First-principles data

thermal ALD of Ru on Ru(0001) from RuF5, then NH3, doses: 10 Pa for 2 s then 100 Pa for 10 s, with 5 s purges by a mean-field microkinetic model on r2SCAN+rVV10//rev-vdW-DF2 (worse than guessing on published processes) (remark: this model missed its lab check; no growth of Ru; that may be false, as this functional puts deposition too far uphill; the outcome rests on a by-product's vapour pressure, which is very unsure) => net Ru loading per cycle at T = 200 °C 0.00 atoms/nm²
thermal ALD of RuSi on Ru/Si-terminated CsCl-type RuSi(110) from Ru(Me-amd)2(CO)2, then SiH3CH3, doses: 10 Pa for 2 s then 100 Pa for 10 s, with 5 s purges, Me-amd: N,N'-dimethylacetamidinate by a mean-field microkinetic model on optB88-vdW//rev-vdW-DF2 (worse than guessing on published processes) (remark: this model missed its lab check; growth from the precursor alone may be false; the model has no sink for the precursor's carbon, so any that stays limits growth; no growth of RuSi, with solid Si3N4 favoured; that may be false, as this functional puts deposition too far uphill; not yet steady) => net Ru loading per cycle at T = 200 °C 0.00 atoms/nm², net Si loading per cycle at T = 200 °C 0.00 atoms/nm², net Ru loading per cycle at T = 300 °C 0.0056 atoms/nm², net Si loading per cycle at T = 300 °C 0.0084 atoms/nm²